Calculated properties

Task: estimate the HSE06-D3(BJ)//r2SCAN+rVV10 result for the reaction Zr(OiPr)3* + F* + iPrOH(g) → Zr(OiPr)4* + HF(g) at the added Zr atom (originally bonded to 6 F) on β-ZrF4(100) plus one ZrF4 formula unit (cell area 1.54 nm²) (remark: not checked against measurements; a state may be metastable).
Answer: ΔE_rxn for the ligand-uptake step -0.09 eV

Q: What does rev-vdW-DF2 give for the OsF6 crystal (molecular crystal, space group Pnma, Z = 4) (remark: this method missed its lab check on differences between like compounds; melting and decomposition are ignored; the crystal's vibrations may need more k-points; the crystal's electronic state is unsure; a free molecule's electronic state is unsure; this functional's sublimation energies depend on the pseudopotentials)?
A: The common logarithm of the equilibrium vapor pressure in Pa at -125 °C is -1.3, the common logarithm of the equilibrium vapor pressure in Pa at -75 °C is 2.5, the common logarithm of the equilibrium vapor pressure in Pa at -25 °C is 4.8, the common logarithm of the equilibrium vapor pressure in Pa at 25 °C is 6.3 and the temperature for a sublimation pressure of 1 Torr is 191 K.

Task: estimate the DFT (r2SCAN) result for a Zn atom (bonded to 4 O; 2.38 Å from the defect) at an O vacancy holding two H (charge +2; as one H on metal and a hydroxyl; the missing O was bonded to 3 In and 1 Zn; nearest metals In at 2.1 Å, In at 2.2 Å, Zn at 2.7 Å, In at 2.7 Å and Zn at 2.9 Å) in a-In–Ga–Zn–O with cation ratio In:Ga:Zn = 3:1:1 (remark: not checked against measurements; a learned potential made the glass; without the cell's charged background, about 0.2 eV higher per unit of positive charge; with the core hole its sign may differ).
Answer: Zn 1s binding energy shift in the initial-state approximation, relative to the Zn mean in the pristine film 0.37 eV and initial-state ΔBE(Zn 1s) vs. the same atom without the defect 0.23 eV

Q: What does ωB97M-V/SMD//B3LYP-D4 give for the reaction intermediate for oxidation of the Si-Si bond in SiF3-SiH3 (silicon cluster) by aqueous ClO⁻ (3 further explicit waters, etchant at 1 mol/L, multistep oxidation; at this point: adduct)?
A: The Wiberg bond index of the Si–Si bond to the leaving group is 0.88, the IAO charge on the central Si atom is 1.65 e, the leaving-silicon IAO charge is 0.25 e and the WBI(Si–O, new bond) is 0.69.

Q: What does DFT (r2SCAN) give for N on O's site next to a vacancy of O in HfO2 (Pca21) (charge +3, at a 3-fold site of O, C1 symmetry)?
A: The bond length r(N–O) in the defect centre is 1.523 angstrom and the net spin magnetic moment is 0 μB.

Task: estimate the HSE06 on r2SCAN geometries result for P-4m2 GaAlAs2 with 6.8×10²⁰ Si atoms/cm³ occupying 6.25% of the Al positions (chemically ordered alloy, periodic neutral impurities, r2SCAN lattice of the undoped host, spin-orbit coupling neglected) (remark: not checked against measurements).
Answer: conduction band energy at the Γ point with respect to the CBM in the pristine host 0.051 eV, Δ(E_Γ − E_c) of the Γ conduction valley on doping -0.042 eV, E_c(0.94 of Γ→M) − E_CBM in the undoped host 0.254 eV and change on doping in the energy of the conduction valley at 0.94 of the way from Γ to M relative to the band edge 0.012 eV

Q: What does r2SCAN on HSE06 geometries give for a complex of tin replacing gallium and a gallium vacancy defect in beta-Ga2O3 (charge 0, spin 1, on the Ga site with 4 O at a mean 1.84 Å and the Ga site with 4 O at a mean 1.84 Å, about C2h symmetry, nucleus: Ga with 4 O at 1.82 to 1.86 Å, 4.28 Å from the atom with the most spin, mean of 2 alike) (remark: the isotropic part lacks core polarization; in a test radical the isotropic part was over 25% off the all-electron value)?
A: The isotropic hyperfine parameter a(⁶⁹Ga) is -2.91 MHz and the ⁶⁹Ga anisotropic hyperfine parameter b (A∥ = a + 2b) is 0.15 MHz.

Q: What does DFT-PBEsol give for fluorite CoSi2 Σ5 (310)[001] symmetric tilt grain boundary with Ni replacing Co (solute coverage 1.12 atoms/nm²) (remark: not checked against measurements; a lower structure may exist)?
A: The minimum E_seg with respect to an equivalent bulk CoSi2 site (negative if bound) is -0.13 eV.

Q: What does rev-vdW-DF2 give for the band of the Hf-O stretch of O bonded to Hf and Zr (one mode per cell) at the reacting site before the step O-H* + O-HfCl3* → (O)2HfCl2* + HCl (earlier: HfCl4 binds at O-H and loses Cl as HCl) on hydroxylated m-ZrO2(-111) with 4.5 bridging OH/nm² (simulation cell of 1.3 nm²)?
A: The mean internuclear distance r of the bonds taking part in the stretch is 1.903 angstrom.

Q: What does ωB97M-V//ωB97X-D3(BJ) give for gaseous Cu(Me-amd)2 (name: bis(N,N'-dimethylacetamidinato)copper)?
A: The N 2p character of the vertically ionized orbital is 85 %, the H 1s character of the vertically ionized orbital is 10 % and the √⟨r²⟩ of the orbital emptied upon vertical ionization is 1.8 angstrom.

Q: What does DFT (r2SCAN) give for Ni_i in amorphous Ta3N5 (for q = +1, averaged over cells with only the lowest-energy site of each counted) (remark: a learned potential made the glass)?
A: The atoms-in-molecules (AIM) charge on Ni is 0.84 e and the total spin magnetic moment is 1 μB.

Task: estimate the optB88-vdW//rev-vdW-DF2 result for the reaction SiH2I2* → SiH2I* + I* on Si-terminated IrSi(011) (axes b < a < c) precovered with 2.5 CH2CHCH2 per nm² (1.57 nm² cell) (remark: the same calculation in rev-vdW-DF2 missed its lab check on clean surfaces' barriers; the saddle is mainly another motion than the bond's breaking; it binds differently on the clean surface; the clean surface's value is doubtful).
Answer: TS energy shift, covered minus clean surface, gas-referenced 0.76 eV

Q: What does TASK give for interstitial oxygen near the interface between amorphous HfO2 and the underlying amorphous InGa3Zn2O8 (interface 1, 2.5 Å into a-HfO2, bonds to 2 Hf + 1 O (q = +2) and to 3 Hf + 1 Zn (q = -2)) (remark: one site in one model; includes a wider rearrangement of the stack; the defect moves or rebonds away from this site; the same calculation in HSE06 missed its lab check)?
A: The 0/-2 CTL referenced to the VBM of amorphous InGa3Zn2O8 is 1.48 eV.

Q: What does LAK on r2SCAN geometries give for an O atom (bonded to 2 In and 2 Zn at 2.02 to 2.23 Å) in amorphous In-Ga-Zn oxide (In:Ga:Zn = 1:1:4) (defect-free, quenched sample 6) (remark: such values missed their lab check; a learned potential made the glass)?
A: The oxygen-17 quadrupolar coupling C_Q is -3.16 MHz.

Task: estimate the r2SCAN with semicore states result for a Zn atom (bonded to 4 O at 1.92 to 2.05 Å) in amorphous In-Zn oxide (In:Zn = 5:1) (defect-free, quenched sample 4) (remark: such values missed their lab check; a learned potential made the glass).
Answer: ⁶⁷Zn quadrupolar coupling constant C_Q 18.0 MHz

Q: What does r2SCAN with semicore states give for an O atom (bonded to 4 Zn at 1.94 to 2.05 Å) in amorphous In-Zn-O with In:Zn = 1:5 (pristine, quenched model 4) (remark: such values missed their lab check; a learned potential made the glass)?
A: The oxygen-17 quadrupolar coupling C_Q is 4.28 MHz.